Simulation summary

Q: What does r2SCAN meta-GGA give for Y6GaAl5 (space group Cmmm)?
A: The bulk resistivity times mean free path along the axis where the product is largest is 23.6 ×10⁻¹⁶ Ω m².

Q: What does r2SCAN+rVV10 shifted to the HSE06 gap give for monoclinic C4H6O3 (space group P2_1/c)?
A: The n (λ = 589 nm, E nearly ⊥ ab) is 1.52, the index of refraction at 589 nm along a principal axis tilted 3° from a is 1.64 and the real part of the refractive index for E ∥ b at 589 nm is 1.65.

Q: What does r2SCAN meta-GGA give for tetragonal HfSb2Zr2 (space group P4/mbm)?
A: The C11 is 155 GPa, the C12 is 88.9 GPa, the C13 is 98.3 GPa, the C33 is 154 GPa, the C44 is 74.8 GPa and the C66 is 66.4 GPa.

Q: What does HSE06 hybrid DFT give for trigonal AcFeN2 (space group P3_121)?
A: The calculated VBM–CBM gap is 2.4 eV.